First-principles data

crystal & symmetry & system & theory & highest principal lattice thermal conductivity (LTC) at 300 K from an r2SCAN phonon BTE calculation [W/m-K] & mean κ_lat at 300 K with no phonon–isotope scattering (r2SCAN phonon BTE) [W/m-K] & 4ph scattering rate Γ_4ph normalised by the total rate for heat-carrying modes at 300 K (BTE with r2SCAN force constants) [%] & mean free path above which phonons carry half of the heat at 300 K (Boltzmann transport, r²SCAN) [nm] & r2SCAN-BTE κ_l ∥ a at 300 K [W/m-K] & lattice contribution to the thermal conductivity along b at 300 K (Boltzmann transport, r2SCAN meta-GGA) [W/m-K] & lab value \\
\hline
PbTiO₃ & No. 36 & temperature: 300 & r²SCAN & 6.01 & 3.17 & 17.7 & 7.6 & 1.75 & 1.72 & PbTiO3 (P4mm): thermal conductivity 2 W/(m K) (single crystal) \\
PbSnGe2Te4 & R3m & temperature: 300 & r2SCAN+rVV10 & 1.16 & 1.04 & 16.0 & 4.8 & 1.16 & 1.16 & - \\